DFT-HSE06 run on monoclinic HfO2, Se_O, charge +3, spin 1/2, on the O site with 3 Hf at a mean 2.08 Å, about C1 symmetry, nucleus: O with 1 Se at 1.98 Å and 3 Hf at 2.13 to 2.24 Å, 1.98 Å from the atom with the most spin (remark: this charge is never the stable one) finished: isotropic hyperfine interaction with the oxygen-17 nucleus = -23.3 MHz, axial component of the ¹⁷O hyperfine tensor, (A∥ − A_iso)/2 = -15.9 MHz, quadrupolar coupling constant χ of oxygen-17 = -5.30 MHz, quadrupolar asymmetry parameter η_Q = 0.14, Voronoi spin population of the atom = 0.093 electrons, PAW-sphere s spin population of the atom = 0.003 electrons
PBEsol on HSE06 geometries run on m-ZrO2, C_O–Hf_Zr center, charge -1, spin 1/2, on the O site with 4 Zr at a mean 2.21 Å, about C1 symmetry, nucleus: O with 4 Zr at 2.13 to 2.32 Å, 2.7 Å from the atom with the most spin (remark: this charge is never the stable one) finished: isotropic hyperfine interaction with the oxygen-17 nucleus = -14.9 MHz, axial component of the ¹⁷O hyperfine tensor, (A∥ − A_iso)/2 = -6.11 MHz, quadrupolar coupling constant χ of oxygen-17 = -0.84 MHz, Voronoi spin population of the atom = 0.042 electrons
r2SCAN on HSE06 geometries run on α-Al2O3, Cl_O–Si_Al center, charge +1, spin 1/2, about C1 symmetry, nucleus: O with 1 Si at 1.72 Å and 3 Al at 1.89 to 2.15 Å, 1.72 Å from the atom with the most spin (remark: this charge is never the stable one; in a test radical the isotropic part was over 25% off the all-electron value) finished: isotropic hyperfine interaction with the oxygen-17 nucleus = -67.1 MHz, axial component of the ¹⁷O hyperfine tensor, (A∥ − A_iso)/2 = -6.81 MHz
r2SCAN on HSE06 geometries run on ordered Hf0.5Zr0.5O2 [Pc], Al_Hf–Ta_Hf center, polar orthorhombic phase, Hf and Zr in alternate (001) planes, charge -1, spin 1/2, about C1 symmetry, nucleus: O with 1 Ta at 2.11 Å, 2 Zr at 2.13 to 2.27 Å and 1 Hf at 2.27 Å, 2.11 Å from the atom with the most spin (remark: in a test radical the isotropic part was over 25% off the all-electron value) finished: isotropic hyperfine interaction with the oxygen-17 nucleus = -2.29 MHz, axial component of the ¹⁷O hyperfine tensor, (A∥ − A_iso)/2 = -3.18 MHz
DD-PBE0 on HSE06 geometries run on rock-salt MgO, N_O–Na_Mg center, charge 0, spin 1, about C2v symmetry, nucleus: O with 6 Mg at 2.09 to 2.15 Å, 2.92 Å from the atom with the most spin, mean of 2 alike finished: isotropic hyperfine interaction with the oxygen-17 nucleus = -4.76 MHz, axial component of the ¹⁷O hyperfine tensor, (A∥ − A_iso)/2 = -4.33 MHz, quadrupolar coupling constant χ of oxygen-17 = -1.00 MHz, Voronoi spin population of the atom = 0.046 electrons
PBEsol on HSE06 geometries run on rutile TiO2, Hg_Ti, charge -1, spin 1/2, about Ci symmetry, nucleus: O with 3 Ti at 1.95 to 1.96 Å, 4.55 Å from the atom with the most spin, mean of 2 alike (remark: this charge is never the stable one) finished: isotropic hyperfine interaction with the oxygen-17 nucleus = -2.25 MHz, axial component of the ¹⁷O hyperfine tensor, (A∥ − A_iso)/2 = -0.85 MHz, quadrupolar coupling constant χ of oxygen-17 = 0.89 MHz, Voronoi spin population of the atom = 0.006 electrons
r2SCAN on HSE06 geometries run on α-quartz SiO2 [P3221], C on O's site next to interstitial Na, charge 0, spin 1/2, about C1 symmetry, nucleus: O with 2 Si at 1.60 Å, 2.79 Å from the atom with the most spin (remark: in a test radical the isotropic part was over 25% off the all-electron value) finished: isotropic hyperfine interaction with the oxygen-17 nucleus = -5.09 MHz, axial component of the ¹⁷O hyperfine tensor, (A∥ − A_iso)/2 = -3.78 MHz
DD-PBE0 on HSE06 geometries run on α-quartz GeO2 [P3121], Al_Ge–v_O center, charge 0, spin 1/2, about C1 symmetry, nucleus: O with 2 Ge at 1.74 Å, 4.43 Å from the atom with the most spin finished: isotropic hyperfine interaction with the oxygen-17 nucleus = -6.97 MHz, axial component of the ¹⁷O hyperfine tensor, (A∥ − A_iso)/2 = -0.95 MHz, quadrupolar coupling constant χ of oxygen-17 = -7.67 MHz, Voronoi spin population of the atom = 0.006 electrons
r2SCAN on HSE06 geometries run on beta-Ga2O3 [C2/m], In_Ga–Li_Ga center, charge -1, spin 1/2, on the Ga site with 4 O at a mean 1.84 Å and the Ga site with 6 O at a mean 2.00 Å, about C1 symmetry, nucleus: O with 2 Ga at 1.78 to 1.84 Å and 1 Li at 1.83 Å, 2.77 Å from the atom with the most spin (remark: in a test radical the isotropic part was over 25% off the all-electron value) finished: isotropic hyperfine interaction with the oxygen-17 nucleus = -16.2 MHz, axial component of the ¹⁷O hyperfine tensor, (A∥ − A_iso)/2 = -16.9 MHz
PBEsol on HSE06 geometries run on cubic Y2O3 [Ia-3], Bi_Y, charge +1, spin 1/2, on the Y site with 6 O at a mean 2.28 Å, about S6 symmetry, nucleus: O with 4 Y at 2.24 to 2.33 Å, 4.7 Å from the atom with the most spin, mean of 6 alike (remark: this charge is never the stable one) finished: isotropic hyperfine interaction with the oxygen-17 nucleus = -1.29 MHz, axial component of the ¹⁷O hyperfine tensor, (A∥ − A_iso)/2 = -1.09 MHz, quadrupolar coupling constant χ of oxygen-17 = -0.81 MHz, Voronoi spin population of the atom = 0.007 electrons